Computed values

| formula | space group | functional | result |
|---|---|---|---|
| Tl2CuCoO4 | Fddd | r2SCAN+U+rVV10 | in-plane effective electron mass m*e,∥ 0.96 m_0; DOS effective mass md* of the conduction band 1.9 m_0; effective density of states in the conduction band at 300 K 6.8e+19 cm⁻³; separation between the lowest conduction band and the next one of the same spin 0.07 eV; hole effective mass 1.3 m_0; in-plane hole mass 2.6 m_0 |
| IrI3 | C2/m, no. 12 | r2SCAN+rVV10 | in-plane effective electron mass m*e,∥ 2.1 m_0; DOS effective mass md* of the conduction band 5.0 m_0; effective density of states in the conduction band at 300 K 2.8e+20 cm⁻³; energy of the next conduction band above the lowest one 0.03 eV; hole effective mass 1.5 m_0; in-plane hole mass 1.3 m_0 |
| CoPtCl6 | C2/c, no. 15 | r2SCAN+U+rVV10 | in-plane effective electron mass m*e,∥ 6.7 m_0; DOS effective mass md* of the conduction band 10 m_0; effective density of states in the conduction band at 300 K 8.2e+20 cm⁻³; separation between the lowest conduction band and the next one of the same spin 0.00 eV; hole effective mass 6.0 m_0; in-plane hole mass 6.3 m_0 |
| Na2SrMnBr8 | P2/m | r2SCAN+U+rVV10 | in-plane effective electron mass m*e,∥ 9.4 m_0; DOS effective mass md* of the conduction band 4.8 m_0; effective density of states in the conduction band at 300 K 2.6e+20 cm⁻³; separation between the lowest conduction band and the next one of the same spin 0.24 eV; energy separation to the opposite-spin conduction band minimum 2.49 eV; hole effective mass 1.0 m_0 |
| BaSb2F12 | P-1, no. 2 | r2SCAN+rVV10 | in-plane effective electron mass m*e,∥ 0.82 m_0; DOS effective mass md* of the conduction band 0.79 m_0; effective density of states in the conduction band at 300 K 1.8e+19 cm⁻³; energy of the next conduction band above the lowest one 0.89 eV; hole effective mass 24 m_0; in-plane hole mass 18 m_0 |
| NaHgAlCl6 | C2, no. 5 | r2SCAN+rVV10 | in-plane effective electron mass m*e,∥ 0.54 m_0; DOS effective mass md* of the conduction band 0.79 m_0; effective density of states in the conduction band at 300 K 1.8e+19 cm⁻³; energy of the next conduction band above the lowest one 2.54 eV; hole effective mass 5.3 m_0; in-plane hole mass 3.9 m_0 |
| ordered Sr0.5Ca0.5At2 | P2/m, no. 10 | r2SCAN+rVV10 | in-plane effective electron mass m*e,∥ 0.28 m_0; DOS effective mass md* of the conduction band 0.29 m_0; effective density of states in the conduction band at 300 K 4e+18 cm⁻³; energy of the next conduction band above the lowest one 0.21 eV; hole effective mass 0.72 m_0; in-plane hole mass 1.5 m_0 |
| CrPSeS3 | C2/m | r2SCAN+rVV10 | in-plane effective electron mass m*e,∥ 0.80 m_0; DOS effective mass md* of the conduction band 1.5 m_0; effective density of states in the conduction band at 300 K 4.5e+19 cm⁻³; separation between the lowest conduction band and the next one of the same spin 0.21 eV; hole effective mass 2.5 m_0; in-plane hole mass 1.7 m_0 |
| In2Sn2S5 | C2/m, no. 12 | r2SCAN+rVV10 | in-plane effective electron mass m*e,∥ 0.30 m_0; DOS effective mass md* of the conduction band 0.57 m_0; effective density of states in the conduction band at 300 K 1.1e+19 cm⁻³; energy of the next conduction band above the lowest one 0.46 eV; hole effective mass 0.27 m_0; in-plane hole mass 0.35 m_0 |
| CH6CaN2O10Re2 | P-1, no. 2 | r2SCAN+rVV10 | in-plane effective electron mass m*e,∥ 17 m_0; DOS effective mass md* of the conduction band 11 m_0; effective density of states in the conduction band at 300 K 8.6e+20 cm⁻³; energy of the next conduction band above the lowest one 0.01 eV; in-plane hole mass 41 m_0; DOS effective mass m*_DOS (holes) 19 m_0 |
| CuC3N3H4Br | P-1 | r2SCAN+rVV10 | in-plane effective electron mass m*e,∥ 2.6 m_0; DOS effective mass md* of the conduction band 5.0 m_0; effective density of states in the conduction band at 300 K 2.8e+20 cm⁻³; energy of the next conduction band above the lowest one 0.11 eV; hole effective mass 16 m_0; in-plane hole mass 13 m_0 |
| Tl2RuBrCl5 | Fmm2, no. 42 | r2SCAN+rVV10 | in-plane effective electron mass m*e,∥ 5.7 m_0; DOS effective mass md* of the conduction band 8.1 m_0; effective density of states in the conduction band at 300 K 5.8e+20 cm⁻³; separation between the lowest conduction band and the next one of the same spin 0.00 eV; hole effective mass 5.1 m_0; in-plane hole mass 5.7 m_0 |
| FeOCl | Pmmn, no. 59 | r2SCAN+U+rVV10 | in-plane effective electron mass m*e,∥ 1.9 m_0; DOS effective mass md* of the conduction band 7.8 m_0; effective density of states in the conduction band at 300 K 5.5e+20 cm⁻³; separation between the lowest conduction band and the next one of the same spin 0.10 eV; hole effective mass 1.2 m_0; in-plane hole mass 0.91 m_0 |
| La4AuO4I3 | Amm2, no. 38 | r2SCAN+rVV10 | in-plane effective electron mass m*e,∥ 0.75 m_0; DOS effective mass md* of the conduction band 0.90 m_0; effective density of states in the conduction band at 300 K 2.1e+19 cm⁻³; energy of the next conduction band above the lowest one 0.58 eV; hole effective mass 3.6 m_0; in-plane hole mass 3.5 m_0 |
| C9H6CoN6O2 | C2/m, no. 12 | r2SCAN+rVV10 | in-plane effective electron mass m*e,∥ 32 m_0; DOS effective mass md* of the conduction band 7.8 m_0; effective density of states in the conduction band at 300 K 5.5e+20 cm⁻³; separation between the lowest conduction band and the next one of the same spin 0.00 eV; energy separation to the opposite-spin conduction band minimum 0.28 eV; hole effective mass 40 m_0 |
| SbNS | P21/c, no. 14 | r2SCAN+rVV10 | in-plane effective electron mass m*e,∥ 0.47 m_0; DOS effective mass md* of the conduction band 1.6 m_0; effective density of states in the conduction band at 300 K 5e+19 cm⁻³; energy of the next conduction band above the lowest one 0.41 eV; hole effective mass 0.74 m_0; in-plane hole mass 0.50 m_0 |
| EuMnI4 | P2/m | r2SCAN+U+rVV10 | in-plane effective electron mass m*e,∥ 0.56 m_0; DOS effective mass md* of the conduction band 1.2 m_0; effective density of states in the conduction band at 300 K 3.3e+19 cm⁻³; separation between the lowest conduction band and the next one of the same spin 0.25 eV; hole effective mass 15 m_0; in-plane hole mass 9.9 m_0 |
| ThSe3 | P21/m | r2SCAN+rVV10 | in-plane effective electron mass m*e,∥ 0.33 m_0; DOS effective mass md* of the conduction band 1.3 m_0; effective density of states in the conduction band at 300 K 3.7e+19 cm⁻³; energy of the next conduction band above the lowest one 0.21 eV; hole effective mass 2.6 m_0; in-plane hole mass 1.9 m_0 |
| ZnRuCl6 | C2/m | r2SCAN+rVV10 | in-plane effective electron mass m*e,∥ 3.7 m_0; DOS effective mass md* of the conduction band 6.9 m_0; effective density of states in the conduction band at 300 K 4.6e+20 cm⁻³; separation between the lowest conduction band and the next one of the same spin 0.03 eV; hole effective mass 2.5 m_0; in-plane hole mass 1.7 m_0 |
| PdSO3 | P21/m, no. 11 | r2SCAN+rVV10 | in-plane effective electron mass m*e,∥ 2.5 m_0; DOS effective mass md* of the conduction band 5.4 m_0; effective density of states in the conduction band at 300 K 3.1e+20 cm⁻³; energy of the next conduction band above the lowest one 0.00 eV; hole effective mass 3.5 m_0; in-plane hole mass 3.9 m_0 |
| CrSbS3 | P21/m, no. 11 | r2SCAN+rVV10 | in-plane effective electron mass m*e,∥ 0.69 m_0; DOS effective mass md* of the conduction band 0.99 m_0; effective density of states in the conduction band at 300 K 2.5e+19 cm⁻³; separation between the lowest conduction band and the next one of the same spin 0.01 eV; energy separation to the opposite-spin conduction band minimum 0.44 eV; hole effective mass 0.91 m_0 |
| LiGeVTe3 | P21/m, no. 11 | r2SCAN+rVV10 | in-plane effective electron mass m*e,∥ 7.7 m_0; DOS effective mass md* of the conduction band 9.4 m_0; effective density of states in the conduction band at 300 K 7.2e+20 cm⁻³; separation between the lowest conduction band and the next one of the same spin 0.00 eV; hole effective mass 1.6 m_0; in-plane hole mass 1.4 m_0 |
| Zn2P2Se6 | C2/m, no. 12 | r2SCAN+rVV10 | in-plane effective electron mass m*e,∥ 0.16 m_0; DOS effective mass md* of the conduction band 0.24 m_0; effective density of states in the conduction band at 300 K 2.9e+18 cm⁻³; energy of the next conduction band above the lowest one 0.86 eV; hole effective mass 0.61 m_0; in-plane hole mass 0.43 m_0 |
| PtSO4 | I222, no. 23 | r2SCAN+rVV10 | in-plane effective electron mass m*e,∥ 1.1 m_0; DOS effective mass md* of the conduction band 3.1 m_0; effective density of states in the conduction band at 300 K 1.4e+20 cm⁻³; energy of the next conduction band above the lowest one 0.87 eV; hole effective mass 5.1 m_0; in-plane hole mass 3.4 m_0 |